Computed values

At the SevenNet-l3i5 (machine-learned potential) level, the barium strontium zirconium oxide BaSr2Zr3O9 (P4/mmm) shows a heat of formation of -3.20 eV per atom.

According to PBEsol, Pt3CoGe2Si2 (Pm) has a mean atomic volume of 14.6 Å³/atom.

According to PBE, the scandium iron silicide ScFe10Si2 (Immm) has a mean atomic volume of 12.3 Å³/atom.

At the r2SCAN level, the hafnium zirconium oxide Hf3ZrO8 (P-42m) (biaxial ε∥ = +2.4%, (001) plane) shows a theoretical lowest direct bandgap of 4.570 eV.